{"compound": "D019 Ni₃Sn", "system": "+2% uniaxial strain parallel to [112̄0]", "method": "r²SCAN", "average strain perpendicular to the loading direction [%]": -0.592}
{"compound": "TiTaO4", "space_group": "P21/c", "method": "r²SCAN", "unit-cell edge length a [angstrom]": 7.238, "b [angstrom]": 5.109, "length of lattice vector c [angstrom]": 7.411, "ρ [g cm⁻³]": 7.221, "avg. NN distance rNN [angstrom]": 1.926, "lattice parameter β (conventional cell) [degrees]": 100.7}
{"compound": "Ga2SSe2", "space_group": "R3m", "method": "LDA", "density of states N(E) averaged over approximately EF ± 0.2 eV [states/eV per atom]": 0.253}
{"compound": "orthorhombic SbVO₄", "space_group": "Cmc2₁", "method": "PET-OMAD-S (machine-learned potential)", "bulk modulus K [GPa]": 45}
{"compound": "orthorhombic Sr₄Ni₅Pd₃Sn₂Ge₆", "space_group": "Fmm2", "method": "r²SCAN", "calculated VBM–CBM gap [eV]": 0.00}
{"compound": "tetragonal Mn₂Pd₃Al", "space_group": "P4mm", "system": "AFM stacking of FM (001) layers", "method": "MS-PBEl", "density of states N(E) averaged over approximately EF ± 0.4 eV [states/eV per atom]": 0.426, "spin polarization P close to the Fermi level [%]": 4.61, "largest local magnetic moment (spin contribution) [μ_B]": 3.994}
{"compound": "orthorhombic NpPt", "space_group": "Cmcm", "system": "+2% isotropic strain within the (001) plane", "method": "GGA-PBEsol", "magnetic moment per atom [Bohr magnetons per atom]": 1.97}
{"compound": "trigonal InGa₂Al₃N₆", "space_group": "P3m1", "system": "-0.75% isotropic strain within the (0001) plane", "method": "GGA-PBEsol", "remark": "doubtful", "mean electronic dielectric constant ε∞": 5.580, "directionally averaged long-wavelength refractive index": 2.362}